Computed values

formula, system, method, remark, result
M-phase (P21/c) Hf0.5Zr0.5O2 (010) film with 6 layers of metal ions and vacuum on both sides, "Hf and Zr alternating plane by plane, 1 surface O swapped for 2 F apiece on each side of a cell of area 27 Å²", r2SCAN+rVV10, not checked against measurements, average M–F_2c bond length at the higher-vacuum-level surface 2.12 Å; average partial charge (Bader) of F with cation coordination number 2 at the higher-vacuum-level termination -0.75 e; average M–O_2c bond length at the higher-vacuum-level surface 1.97 Å; average partial charge (Bader) of O with cation coordination number 2 at the higher-vacuum-level termination -1.18 e; average M–O_3c bond length at the higher-vacuum-level surface 2.15 Å; average partial charge (Bader) of O with cation coordination number 3 at the higher-vacuum-level termination -1.32 e
"freestanding (001)-oriented HfO2 thin film 3 cation layers thick, cut from the ferroelectric orthorhombic Pca2_1 phase", "polarized along c, with F⁻ adsorbates on the positive surface and fluorine substituted for oxygen on the negative, each at a coverage of 1 per 26 Å²", r2SCAN+rVV10, not checked against measurements, average bond length of 2-fold coordinated F at the positive polar surface 2.24 Å; average Bader charge of F_2c on the P+ surface -0.78 e; average bond length of 2-fold coordinated O at the positive polar surface 2.01 Å; average Bader charge of O_2c on the P+ surface -1.29 e; average bond length of 3-fold coordinated O at the positive polar surface 2.10 Å; average Bader charge of O_3c on the P+ surface -1.26 e